DFT results

[PBEsol] Mg₃Zn₂O₅ (space group No. 12), uniaxially strained by +3% along [001]: m_e* = 0.28 mₑ
[PBEsol] ScIn3O6 (space group Cm), on the lattice of ScGa3O6: m_e* = 0.25 mₑ
[GLLB-SC] LiAgP2S6 (space group C2), -0.5% biaxial strain in the (010) plane: m_e* = 1.92 mₑ
[r2SCAN] Cd₇SeSTe₅ (space group No. 8): m_e* = 0.09 mₑ
[r2SCAN] Cd₅S₄Se (space group No. 8), ε_biax = +3% in the (010) plane: m_e* = 0.13 mₑ
[mBJ] anatase TiO2 (space group I41/amd), -0.8% biaxial strain in the (100) plane: m_e* = 0.84 mₑ [experiment: unstrained TiO2 (anatase, I41/amd): electron mass = 1 m_e (single crystal)]
[LDA] MgSnSe₂ (space group No. 129) (remark: doubtful: the gap is so narrow that the bands may be inverted): m_e* = 0.37 mₑ
[PBE] InAlN₂ (space group No. 8): m_e* = 0.17 mₑ